Relaxed structures from a DFT study of a regular Si-Si bond near the interface of SiO2 on relaxed Si0.25Ge0.75(001)

They can include metastable forms and reference structures, such as a clean host or a free molecule. Learned potentials proposed many of the starting structures, and made any amorphous part.

A reaction's end (Ge70H6O73Si66), relaxed in r2SCAN:
215
Lattice="11.2212 0 0 0 11.2212 0 0.0683 0.5976 30.4881" pbc="T T T"
O 10.633 5.556 0.114
H 2.448 8.736 0.209
O 11.13 0.319 0.381
Ge 6.673 1.228 0.517
O 5.419 9.341 0.49
O 3.591 11.137 0.454
Ge 1.623 7.511 0.562
Si 4.793 4.877 0.694
Si 0.972 1.487 0.819
Si 6.694 6.388 0.75
Si 9.676 4.504 0.901
Si 10.055 10.392 0.853
Si 2.756 0.377 1.829
Si 5.916 8.393 1.76
Ge 5.628 2.975 1.924
Ge 2.897 5.864 1.863
Ge 8.33 0.228 2.046
Ge 0.009 8.648 2.021
Ge 11.073 3.046 2.123
Ge 8.332 5.751 2.324
Ge 4.16 1.618 3.335
Ge 1.466 4.443 3.336
Ge 4.298 7.286 3.293
Ge 1.55 10.032 3.32
Ge 7.054 9.856 3.352
Ge 9.713 1.622 3.531
Ge 9.82 7.279 3.479
Ge 7.003 4.206 3.58
Ge 5.574 0.107 4.703
Si 2.901 8.64 4.748
Ge 0.031 0.155 4.761
Si 2.821 3.027 4.762
Ge 0.025 5.797 4.794
Ge 5.569 5.763 4.792
Si 8.454 8.63 4.866
Si 8.427 2.962 4.992
Ge 1.429 1.617 6.142
Ge 1.47 7.237 6.133
Ge 6.993 1.505 6.197
Si 4.176 4.378 6.176
Si 9.851 4.396 6.213
Ge 7.04 7.184 6.168
Si 4.215 9.989 6.163
Si 9.853 9.997 6.188
Ge 2.837 0.175 7.552
Ge 0.019 2.998 7.58
Ge 5.585 2.975 7.559
Ge 2.818 5.785 7.568
Ge 8.451 5.781 7.588
Ge 0.026 8.608 7.57
Ge 5.613 8.609 7.555
Ge 8.457 11.36 7.591
Ge 4.201 1.591 9.016
Ge 9.836 1.587 9.003
Ge 7.046 4.344 8.991
Ge 1.434 4.372 9.009
Ge 4.213 7.206 8.988
Ge 9.828 7.209 9.012
Ge 1.45 9.986 9.008
Ge 7.045 9.964 9.005
Si 2.839 3.006 10.402
Si 8.465 2.98 10.389
Ge 5.605 5.762 10.382
Ge 11.211 5.75 10.408
Si 2.85 8.596 10.399
Si 8.429 8.599 10.397
Ge 5.633 11.388 10.409
Ge 11.241 11.385 10.421
Si 9.802 9.97 11.744
Ge 1.461 1.619 11.8
Ge 7.079 1.607 11.793
Si 9.818 4.337 11.783
Si 4.208 4.375 11.771
Ge 1.446 7.165 11.762
Ge 7.027 7.188 11.771
Si 4.235 9.97 11.761
Ge 8.419 5.732 13.145
Ge 11.177 8.551 13.089
Ge 11.24 3.015 13.219
Ge 5.652 3.06 13.162
Ge 2.822 5.722 13.205
Ge 5.586 8.578 13.19
Ge 2.904 11.393 13.154
Ge 8.481 11.373 13.186
Ge 1.388 9.963 14.418
Ge 4.341 1.609 14.581
Ge 9.842 1.606 14.634
Ge 9.835 7.093 14.551
Ge 4.139 7.19 14.633
Ge 7.086 9.922 14.579
Ge 1.448 4.345 14.729
Ge 6.996 4.465 14.68
Si 8.513 8.531 15.93
Si 2.663 8.599 15.914
Si 2.885 2.873 16.047
Si 8.427 3.025 15.981
Ge 0.082 11.351 15.955
Ge 5.761 11.367 15.999
Ge 11.241 5.822 16.132
Ge 5.564 5.923 16.14
Ge 3.772 10.37 17.028
Si 2.041 0.859 17.126
Si 10.313 9.515 17.112
Si 7.226 1.552 17.336
Si 0.837 7.837 17.252
Si 4.272 4.297 17.381
Si 7.062 7.392 17.419
Ge 9.899 4.214 17.482
H 10.916 3.169 17.966
O 8.439 0.915 18.283
O 7.733 6.286 18.398
O 6.493 8.569 18.435
Si 5.559 2.664 18.537
O 3.3 5.076 18.5
H 3.968 10.013 18.498
O 9.901 9.944 18.655
O 1.866 0.797 18.788
O 1.035 7.704 18.901
O 4.372 1.607 18.968
Si 8.883 5.509 19.224
Si 9.021 11.094 19.378
O 0.889 5.213 19.642
Si 2.939 1.581 19.717
Si 2.38 4.618 19.753
O 9.949 6.616 19.77
O 2.282 3.035 19.854
O 6.248 3.151 19.923
Si 6.663 9.172 19.931
Si 0.331 6.702 19.961
O 7.711 10.394 20.036
O 9.979 0.62 20.475
O 8.164 4.828 20.519
O 5.22 9.694 20.486
Si 6.715 4.263 20.978
O 5.582 5.419 20.989
O 7.166 8.006 20.958
O 3.21 0.988 21.181
O 2.978 5.121 21.157
O 3.975 7.504 21.249
O 0.683 7.147 21.468
Si 4.233 5.967 21.673
Si 4.435 8.98 21.721
Si 10.578 11.469 21.946
O 3.143 9.815 22.195
O 10.083 9.951 22.169
O 0.97 11.458 22.184
O 6.829 3.516 22.394
Si 2.578 11.332 22.37
Si 6.965 7.971 22.567
O 5.562 8.752 22.895
O 9.928 1.242 23.039
Si 0.525 6.878 23.048
O 6.945 6.444 23.089
O 4.26 5.8 23.283
O 8.174 8.653 23.344
O 11.04 5.459 23.36
Si 9.691 9.125 23.487
O 10.782 7.978 23.712
O 3.128 0.622 23.805
O 1.953 6.941 23.784
Si 6.574 3.07 23.918
O 5.207 2.236 24.094
O 7.744 2.047 24.346
Si 9.353 1.956 24.369
O 9.929 3.44 24.428
Si 3.252 6.279 24.458
Si 7.214 5.93 24.607
Si 10.182 4.996 24.651
O 6.572 4.448 24.798
O 8.806 5.827 24.812
O 9.68 10.039 24.784
Si 4.095 1.361 24.876
O 2.906 5.005 25.374
O 3.967 7.419 25.35
O 6.585 7.059 25.605
O 9.79 1.19 25.725
O 3.17 2.4 25.691
O 11.023 5.224 26.006
Si 10.221 10.883 26.009
O 4.776 11.556 25.953
O 0.616 10.772 26.123
Si 5.23 7.592 26.336
Si 3.262 3.831 26.415
O 5.207 9.122 26.893
O 4.72 4.038 27.086
Si 4.51 10.57 27.228
O 9.572 10.276 27.362
O 2.902 10.454 27.387
Si 1.415 11.046 27.512
O 2.227 3.854 27.631
Si 10.782 5.152 27.598
O 5.064 6.592 27.61
O 1.31 1.403 27.8
O 9.277 5.655 27.955
O 10.975 3.623 28.144
Si 5.319 5.073 28.164
O 6.889 4.73 28.283
O 0.632 6.166 28.285
Si 1.189 2.893 28.391
Si 10.289 9.771 28.721
O 0.625 10.259 28.686
O 5.053 11.136 28.669
H 4.521 7.511 28.894
O 10.332 8.176 28.918
Si 8.111 5.453 29.056
Si 0.209 7.129 29.532
O 4.609 4.989 29.611
O 7.502 6.827 29.723
O 4.17 7.862 29.726
H 7.436 2.361 29.76
H 4.636 8.687 29.909
O 9.474 10.424 29.947
O 1.561 2.842 29.954
O 8.708 4.504 30.244
Si 5.123 11.384 30.304

A reaction's end (Ge70H6O73Si66), relaxed in r2SCAN:
215
Lattice="11.2212 0 0 0 11.2212 0 0.0683 0.5976 30.4881" pbc="T T T"
O 10.665 5.49 0.055
O 11.142 0.349 0.35
O 3.58 11.166 0.417
Ge 6.681 1.203 0.479
Ge 1.648 7.469 0.496
O 5.373 9.351 0.511
Si 4.574 4.86 0.579
Si 6.797 6.598 0.745
Si 0.989 1.503 0.823
Si 10.082 10.412 0.836
Si 9.7 4.494 0.905
H 5.972 5.463 1.479
Si 2.785 0.406 1.812
Ge 5.641 2.998 1.833
Si 5.899 8.48 1.804
Ge 2.825 5.842 1.903
Ge 8.344 0.236 2.03
Ge 0.104 8.698 1.976
Ge 11.077 3.036 2.134
Ge 8.447 5.839 2.292
Ge 4.205 1.653 3.303
Ge 4.284 7.299 3.276
Ge 1.599 10.07 3.318
Ge 1.441 4.425 3.377
Ge 7.073 9.899 3.377
Ge 9.711 1.624 3.531
Ge 7.049 4.264 3.49
Ge 9.927 7.317 3.469
Ge 5.598 0.15 4.71
Ge 5.594 5.78 4.745
Ge 0.045 0.169 4.753
Si 2.855 3.033 4.754
Ge 0.055 5.82 4.83
Si 8.503 8.648 4.841
Si 2.914 8.657 4.752
Si 8.423 3.003 4.953
Ge 1.453 1.627 6.132
Ge 7.068 7.196 6.132
Ge 7.013 1.548 6.191
Si 4.208 4.402 6.155
Si 9.853 4.412 6.205
Ge 1.5 7.259 6.153
Si 4.238 10.011 6.154
Si 9.876 10.013 6.186
Ge 2.853 0.185 7.548
Ge 5.644 8.625 7.533
Ge 8.476 0.166 7.577
Ge 0.035 3.013 7.562
Ge 5.6 2.999 7.556
Ge 2.855 5.801 7.566
Ge 8.459 5.796 7.58
Ge 0.04 8.623 7.576
Ge 4.214 1.608 9.008
Ge 9.857 1.604 8.996
Ge 1.452 4.388 8.994
Ge 7.059 4.363 8.992
Ge 4.245 7.225 8.981
Ge 9.837 7.221 9.007
Ge 1.466 10.001 9.008
Ge 7.064 9.983 8.99
Si 2.85 3.019 10.396
Si 8.479 2.993 10.383
Ge 5.622 5.778 10.383
Ge 11.224 5.761 10.398
Si 2.869 8.607 10.393
Si 8.44 8.614 10.391
Ge 0.033 11.399 10.418
Ge 5.645 11.4 10.399
Si 9.814 9.981 11.74
Ge 1.473 1.632 11.798
Ge 7.092 1.617 11.786
Si 9.83 4.349 11.778
Si 4.218 4.388 11.766
Ge 1.46 7.175 11.754
Ge 7.04 7.204 11.771
Si 4.249 9.983 11.757
Ge 8.431 5.741 13.143
Ge 11.186 8.558 13.084
Ge 11.247 3.024 13.217
Ge 5.661 3.069 13.156
Ge 2.83 5.731 13.203
Ge 5.594 8.587 13.189
Ge 2.912 11.402 13.15
Ge 8.489 11.379 13.183
Ge 1.397 9.969 14.415
Ge 4.348 1.62 14.575
Ge 9.848 1.613 14.632
Ge 9.843 7.101 14.552
Ge 4.146 7.198 14.633
Ge 7.094 9.928 14.579
Ge 1.453 4.354 14.727
Ge 7.005 4.472 14.678
Si 8.513 8.531 15.935
Si 2.667 8.603 15.915
Ge 0.085 11.354 15.95
Si 2.887 2.879 16.043
Si 8.431 3.027 15.982
Ge 5.763 11.373 15.992
Ge 11.245 5.826 16.136
Ge 5.567 5.925 16.14
Ge 3.776 10.377 17.025
Si 2.043 0.863 17.119
Si 10.316 9.518 17.109
Si 7.221 1.553 17.332
Si 0.84 7.842 17.257
Si 4.27 4.299 17.382
Si 7.064 7.384 17.43
Ge 9.906 4.211 17.485
H 10.927 3.167 17.963
O 8.425 0.906 18.283
O 7.734 6.267 18.4
Si 5.554 2.664 18.534
O 3.304 5.076 18.509
O 6.497 8.545 18.463
H 3.978 10.023 18.495
O 9.899 9.943 18.651
O 1.863 0.799 18.78
O 1.03 7.71 18.909
O 4.369 1.611 18.98
Si 8.884 5.498 19.232
Si 9.011 11.086 19.375
Si 2.929 1.581 19.717
O 0.894 5.22 19.652
Si 2.382 4.617 19.761
O 9.946 6.613 19.772
O 2.272 3.035 19.852
O 6.249 3.161 19.912
Si 0.327 6.706 19.967
Si 6.662 9.158 19.956
O 7.71 10.38 20.042
O 9.967 0.616 20.47
O 8.166 4.825 20.533
O 5.217 9.687 20.496
Si 6.718 4.251 20.986
O 5.589 5.409 21.029
O 7.157 8.007 21.007
O 3.184 0.98 21.181
O 2.984 5.106 21.169
O 3.977 7.492 21.245
O 0.667 7.151 21.478
Si 4.23 5.961 21.692
Si 4.418 8.971 21.72
Si 10.554 11.454 21.942
O 3.112 9.794 22.171
O 10.032 9.944 22.167
O 0.944 11.428 22.179
O 6.83 3.477 22.389
Si 2.552 11.311 22.359
Si 6.933 7.98 22.615
O 5.525 8.76 22.918
O 9.918 1.233 23.036
Si 0.487 6.88 23.056
O 6.894 6.461 23.156
O 4.236 5.821 23.304
O 10.979 5.47 23.358
O 8.136 8.667 23.402
Si 9.66 9.134 23.502
O 10.75 7.986 23.718
O 3.105 0.585 23.799
O 1.912 6.931 23.801
Si 6.557 3.022 23.908
O 5.176 2.206 24.077
O 7.703 1.969 24.337
Si 9.316 1.94 24.355
O 9.814 3.453 24.369
Si 3.199 6.246 24.472
Si 10.116 4.991 24.64
Si 7.162 5.901 24.656
O 6.572 4.393 24.793
O 9.687 10.066 24.785
Si 4.082 1.314 24.867
O 8.76 5.846 24.853
O 2.826 4.923 25.306
O 3.889 7.335 25.447
O 9.791 1.215 25.723
O 3.162 2.339 25.706
O 6.491 6.949 25.713
O 4.771 11.502 25.931
O 10.976 5.15 25.991
Si 10.223 10.908 26.014
O 0.617 10.802 26.135
Si 3.237 3.795 26.376
Si 5.148 7.53 26.436
O 5.171 9.079 26.926
O 4.714 4.075 26.989
Si 4.502 10.545 27.229
O 9.576 10.287 27.363
O 2.895 10.432 27.394
Si 1.418 11.039 27.529
O 2.238 3.834 27.62
Si 10.747 5.107 27.584
O 4.956 6.595 27.766
O 1.33 1.388 27.857
O 9.233 5.574 27.954
O 10.982 3.596 28.157
Si 5.228 5.023 28.182
O 0.596 6.16 28.214
Si 1.206 2.89 28.411
O 6.805 4.754 28.39
Si 10.287 9.757 28.717
O 0.628 10.226 28.688
O 5.056 11.135 28.65
O 10.315 8.16 28.909
Si 8.098 5.427 29.098
H 4.987 7.227 29.416
Si 0.199 7.098 29.487
O 4.43 4.759 29.569
H 7.464 2.307 29.72
O 7.606 6.837 29.769
O 9.485 10.418 29.948
O 1.581 2.884 29.973
O 8.695 4.478 30.284
Si 5.111 11.368 30.286
O 5.138 7.048 30.366
H 2.747 9.07 30.471

A reaction's end (Ge70H6O73Si66), relaxed in r2SCAN:
215
Lattice="11.2212 0 0 0 11.2212 0 0.0683 0.5976 30.4881" pbc="T T T"
O 10.61 5.512 0.129
O 11.166 0.349 0.361
Ge 6.693 1.17 0.519
Ge 1.696 7.411 0.501
O 5.38 9.298 0.483
O 3.589 11.129 0.454
Si 4.808 4.816 0.732
Si 6.694 6.377 0.744
Si 10.112 10.391 0.808
Si 0.994 1.51 0.858
Si 9.647 4.475 0.928
Si 5.898 8.368 1.735
Si 2.783 0.377 1.839
Ge 5.689 2.933 1.943
Ge 2.925 5.808 1.895
Ge 8.37 0.181 2.038
Ge 0.119 8.654 1.955
Ge 11.056 3.03 2.163
Ge 8.327 5.754 2.343
Ge 4.196 1.601 3.347
Ge 4.317 7.259 3.305
Ge 7.07 9.818 3.334
Ge 1.599 10.022 3.326
Ge 1.474 4.406 3.36
Ge 9.885 7.279 3.428
Ge 9.718 1.58 3.551
Ge 7.031 4.19 3.605
Ge 5.61 11.303 4.704
Ge 0.056 0.126 4.767
Si 2.848 3.002 4.775
Ge 5.587 5.741 4.81
Ge 0.047 5.79 4.794
Si 2.931 8.62 4.76
Si 8.498 8.61 4.838
Si 8.449 2.936 5.011
Ge 1.491 7.223 6.142
Ge 7.011 1.484 6.212
Ge 1.455 1.59 6.15
Si 4.194 4.359 6.192
Si 9.878 4.379 6.217
Ge 7.083 7.165 6.158
Si 4.249 9.969 6.169
Si 9.874 9.973 6.191
Ge 2.865 0.152 7.561
Ge 0.047 2.98 7.584
Ge 5.604 2.955 7.573
Ge 2.837 5.769 7.579
Ge 8.477 5.761 7.594
Ge 0.046 8.59 7.58
Ge 5.652 8.589 7.554
Ge 8.481 11.341 7.598
Ge 4.22 1.572 9.03
Ge 9.859 1.571 9.008
Ge 7.068 4.328 9
Ge 1.456 4.356 9.02
Ge 4.242 7.191 8.991
Ge 9.85 7.19 9.023
Ge 7.07 9.947 9.015
Ge 1.472 9.969 9.017
Si 2.86 2.99 10.415
Si 8.486 2.964 10.398
Ge 5.627 5.747 10.391
Ge 11.233 5.733 10.42
Si 2.874 8.579 10.407
Si 8.452 8.583 10.409
Ge 0.042 11.37 10.43
Ge 5.655 11.37 10.42
Ge 1.48 1.605 11.813
Ge 7.101 1.593 11.804
Si 9.837 4.322 11.793
Si 4.229 4.361 11.782
Ge 1.468 7.15 11.774
Ge 7.046 7.176 11.782
Si 4.255 9.954 11.773
Si 9.824 9.955 11.755
Ge 11.196 8.537 13.104
Ge 0.036 3 13.232
Ge 5.673 3.048 13.174
Ge 2.844 5.709 13.219
Ge 8.441 5.72 13.155
Ge 5.605 8.565 13.204
Ge 2.922 11.378 13.165
Ge 8.502 11.359 13.199
Ge 1.407 9.951 14.434
Ge 4.357 1.598 14.589
Ge 9.848 7.083 14.57
Ge 7.103 9.914 14.594
Ge 9.86 1.593 14.65
Ge 1.463 4.334 14.741
Ge 7.018 4.457 14.691
Ge 4.159 7.177 14.65
Si 2.682 8.586 15.93
Si 8.444 3.017 15.993
Si 8.524 8.522 15.952
Ge 0.1 11.338 15.972
Ge 5.776 11.361 16.011
Si 2.899 2.86 16.055
Ge 0.036 5.811 16.149
Ge 5.591 5.914 16.156
Ge 3.791 10.359 17.043
Si 2.061 0.848 17.142
Si 10.328 9.503 17.13
Si 7.24 1.547 17.349
Si 0.855 7.827 17.271
Si 4.294 4.281 17.379
Ge 9.918 4.199 17.499
Si 7.077 7.387 17.457
H 10.936 3.151 17.977
O 8.46 0.901 18.278
O 7.764 6.276 18.419
O 3.34 5.079 18.5
O 6.507 8.543 18.495
H 3.992 10 18.512
Si 5.572 2.656 18.552
O 9.907 9.928 18.671
O 1.889 0.79 18.804
O 1.054 7.696 18.921
O 4.403 1.583 18.997
Si 8.907 5.493 19.247
Si 9.031 11.087 19.384
O 0.925 5.195 19.628
Si 2.963 1.573 19.734
O 2.325 3.035 19.849
Si 2.421 4.617 19.753
O 9.98 6.593 19.796
O 6.227 3.199 19.931
Si 0.363 6.676 19.972
Si 6.672 9.176 19.982
O 7.714 10.405 20.046
O 9.989 0.625 20.47
O 8.18 4.825 20.543
O 5.226 9.704 20.524
Si 6.719 4.288 20.998
O 5.615 5.472 21.037
O 7.183 8.045 21.045
O 3.204 0.996 21.208
O 3.016 5.123 21.156
O 3.97 7.527 21.288
O 0.738 7.079 21.485
Si 4.244 5.991 21.702
Si 4.428 9.003 21.76
Si 10.564 11.46 21.948
O 10.068 9.935 22.138
O 3.132 9.834 22.23
O 0.953 11.462 22.207
O 6.816 3.531 22.407
Si 2.562 11.351 22.4
Si 6.958 8.027 22.653
O 5.539 8.788 22.95
O 9.884 1.218 23.035
Si 0.53 6.846 23.064
O 6.941 6.505 23.186
O 4.24 5.823 23.313
O 11.089 5.418 23.424
O 8.144 8.753 23.439
Si 9.698 9.135 23.482
O 10.715 7.918 23.639
O 3.097 0.653 23.836
O 1.943 7.005 23.84
Si 6.55 3.076 23.927
O 5.156 2.286 24.095
O 7.681 2.001 24.329
Si 9.29 1.932 24.357
O 9.83 3.433 24.379
Si 3.241 6.294 24.495
Si 10.162 4.96 24.672
Si 7.217 5.938 24.685
O 6.595 4.441 24.822
O 9.869 10.059 24.753
Si 4.072 1.396 24.901
O 8.819 5.843 24.854
O 2.816 5.012 25.366
O 3.965 7.384 25.441
O 9.722 1.188 25.725
O 3.162 2.43 25.739
O 6.564 7.002 25.733
H 1.39 8.357 25.695
O 10.995 5.085 26.047
Si 10.278 10.919 26.014
O 4.776 11.595 25.961
O 0.666 10.986 26.163
Si 3.223 3.876 26.436
Si 5.219 7.597 26.452
O 0.877 8.244 26.5
H 1.012 7.329 26.773
O 5.245 9.164 26.875
O 4.672 4.18 27.08
Si 4.536 10.592 27.232
O 9.629 10.246 27.335
O 2.936 10.434 27.399
Si 10.736 5.035 27.635
Si 1.468 11.057 27.568
O 2.202 3.887 27.664
O 5.02 6.706 27.791
O 1.47 1.393 27.981
O 9.235 5.546 27.972
O 10.974 3.529 28.217
Si 5.248 5.157 28.228
O 0.577 6.087 28.29
O 6.807 4.745 28.36
Si 1.237 2.894 28.477
Si 10.332 9.738 28.698
O 0.656 10.248 28.71
O 5.075 11.17 28.668
O 10.343 8.149 28.954
Si 8.077 5.414 29.091
Si 0.192 7.068 29.541
O 4.522 4.97 29.662
O 7.548 6.822 29.749
H 7.444 2.313 29.759
O 9.515 10.422 29.916
O 1.601 2.94 30.044
O 8.672 4.464 30.283
Si 5.117 11.341 30.305
H 2.768 9.02 30.441

A reaction's end (Ge70H6O73Si66), relaxed in r2SCAN:
215
Lattice="11.2212 0 0 0 11.2212 0 0.0683 0.5976 30.4881" pbc="T T T"
O 10.686 5.525 0.096
O 3.514 0.133 0.355
O 11.104 0.352 0.37
Si 6.806 6.862 0.428
Ge 6.694 1.178 0.515
Ge 1.681 7.449 0.486
Si 0.922 1.536 0.834
Si 4.557 4.579 0.76
O 5.131 9.488 0.771
Si 10.087 10.374 0.847
Si 9.659 4.538 0.89
H 5.829 5.483 0.956
Si 2.734 0.443 1.807
Ge 2.875 5.855 1.917
Si 5.932 8.546 1.875
Ge 5.66 2.865 1.981
Ge 0.108 8.656 1.979
Ge 8.36 0.209 2.056
Ge 11.031 3.083 2.143
Ge 8.266 5.873 2.174
Ge 4.343 7.278 3.311
Ge 1.6 10.048 3.305
Ge 4.154 1.586 3.381
Ge 1.442 4.432 3.376
Ge 9.841 7.275 3.41
Ge 9.716 1.627 3.541
Ge 7.03 4.287 3.505
Ge 7.084 9.928 3.455
Si 2.926 8.645 4.747
Ge 5.582 0.136 4.778
Ge 0.051 0.158 4.753
Si 2.833 3.033 4.782
Ge 0.015 5.818 4.8
Ge 5.588 5.759 4.802
Si 8.512 8.631 4.859
Si 8.417 3.007 4.953
Ge 1.476 7.255 6.132
Ge 1.442 1.614 6.152
Ge 7.005 1.564 6.212
Si 4.192 4.387 6.191
Si 9.851 4.404 6.212
Ge 7.074 7.189 6.16
Si 4.229 9.98 6.191
Si 9.883 10.005 6.195
Ge 2.848 0.173 7.57
Ge 8.472 0.163 7.58
Ge 0.025 3.003 7.577
Ge 5.594 2.997 7.591
Ge 2.826 5.799 7.569
Ge 8.464 5.786 7.599
Ge 0.046 8.62 7.587
Ge 5.642 8.605 7.564
Ge 4.213 1.594 9.03
Ge 9.85 1.593 9.011
Ge 1.444 4.379 9.008
Ge 7.06 4.36 9.015
Ge 4.231 7.208 8.996
Ge 9.844 7.215 9.021
Ge 1.465 9.991 9.03
Ge 7.066 9.979 9.003
Si 2.848 3.011 10.41
Si 8.478 2.984 10.402
Ge 5.615 5.769 10.402
Ge 11.225 5.754 10.417
Si 2.869 8.598 10.412
Si 8.444 8.609 10.402
Ge 0.03 11.391 10.435
Ge 5.649 11.39 10.419
Ge 1.473 1.625 11.813
Ge 7.094 1.609 11.807
Si 9.833 4.34 11.794
Si 4.219 4.376 11.784
Ge 1.462 7.166 11.774
Ge 7.041 7.199 11.781
Si 4.253 9.972 11.773
Si 9.816 9.973 11.758
Ge 11.191 8.553 13.103
Ge 0.031 3.017 13.235
Ge 5.664 3.06 13.176
Ge 2.834 5.722 13.221
Ge 8.432 5.735 13.155
Ge 5.6 8.581 13.206
Ge 2.918 11.396 13.162
Ge 8.494 11.372 13.204
Ge 1.405 9.966 14.43
Ge 4.354 1.606 14.594
Ge 9.847 7.092 14.565
Ge 4.155 7.189 14.648
Ge 7.099 9.92 14.598
Ge 9.856 1.605 14.651
Ge 1.462 4.343 14.746
Ge 7.012 4.465 14.694
Si 8.522 8.524 15.95
Si 2.679 8.599 15.925
Si 8.44 3.022 16
Ge 0.099 11.351 15.97
Ge 5.772 11.365 16.015
Si 2.899 2.866 16.062
Ge 11.252 5.817 16.146
Ge 5.579 5.919 16.156
Ge 3.786 10.367 17.048
Si 2.057 0.856 17.15
Si 10.326 9.512 17.12
Si 0.85 7.836 17.259
Si 7.235 1.547 17.355
Si 4.286 4.29 17.394
Si 7.077 7.379 17.449
Ge 9.916 4.205 17.502
H 10.939 3.159 17.973
O 8.446 0.902 18.299
O 7.745 6.256 18.412
O 3.305 5.079 18.495
O 6.517 8.542 18.482
H 3.99 10.004 18.515
Si 5.572 2.659 18.562
O 9.915 9.936 18.663
O 1.883 0.797 18.811
O 1.047 7.707 18.907
O 4.387 1.605 19.007
Si 8.899 5.497 19.248
Si 9.035 11.081 19.393
Si 2.948 1.585 19.747
O 0.901 5.218 19.65
Si 2.393 4.626 19.757
O 9.96 6.618 19.775
O 2.295 3.043 19.861
O 6.276 3.151 19.937
Si 0.342 6.707 19.968
Si 6.684 9.155 19.976
O 7.733 10.378 20.059
O 9.998 0.607 20.483
O 5.24 9.688 20.512
O 8.188 4.823 20.551
Si 6.737 4.253 21.005
O 5.608 5.412 21.018
O 7.184 8.004 21.023
O 3.202 1.003 21.218
O 2.999 5.137 21.15
O 4.013 7.505 21.306
O 0.693 7.162 21.472
Si 4.256 5.959 21.701
Si 4.458 8.99 21.76
Si 10.582 11.451 21.96
O 3.156 9.819 22.212
O 10.071 9.937 22.18
O 0.971 11.435 22.212
O 6.843 3.497 22.417
Si 2.581 11.33 22.402
Si 6.97 7.982 22.634
O 5.585 8.799 22.939
O 9.927 1.227 23.045
Si 0.518 6.866 23.047
O 6.898 6.465 23.176
O 10.969 5.471 23.31
O 4.258 5.754 23.302
O 8.195 8.637 23.414
Si 9.711 9.123 23.517
O 10.815 7.987 23.734
O 3.123 0.608 23.845
O 1.938 6.864 23.791
Si 6.578 3.038 23.938
O 5.212 2.199 24.104
Si 9.346 1.944 24.369
O 7.736 1.998 24.362
O 9.875 3.445 24.384
Si 3.263 6.268 24.474
Si 10.147 4.995 24.619
Si 7.18 5.912 24.681
O 6.576 4.408 24.827
O 8.783 5.83 24.848
O 9.733 10.056 24.799
Si 4.101 1.345 24.911
O 3.964 7.469 25.293
O 2.971 5.018 25.437
O 9.82 1.208 25.732
O 3.194 2.408 25.714
O 6.533 6.975 25.734
O 11.05 5.186 25.942
Si 10.255 10.905 26.028
O 4.77 11.551 26.007
O 0.648 10.803 26.166
Si 5.151 7.564 26.393
Si 3.318 3.827 26.459
O 5.21 9.105 26.909
O 4.769 3.997 27.161
Si 4.522 10.537 27.266
O 9.602 10.291 27.378
O 2.916 10.397 27.434
Si 10.798 5.083 27.53
O 4.783 6.561 27.602
Si 1.453 11.036 27.557
O 2.27 3.854 27.666
O 1.416 1.387 27.874
O 9.28 5.545 27.864
O 11.002 3.555 28.067
Si 5.217 5.137 28.223
O 0.633 6.098 28.239
Si 1.226 2.889 28.404
O 6.802 4.944 28.433
Si 10.318 9.746 28.721
O 0.644 10.261 28.728
O 5.058 11.077 28.727
O 10.401 8.148 28.858
Si 8.182 5.5 29.047
Si 0.238 7.07 29.48
O 4.459 4.926 29.647
O 7.919 6.957 29.712
H 7.428 2.384 29.776
O 5.648 7.772 29.822
O 1.516 2.912 29.986
O 9.493 10.358 29.967
H 4.997 8.429 30.082
O 8.741 4.494 30.212
Si 5.048 11.421 30.34
H 2.769 9.075 30.48
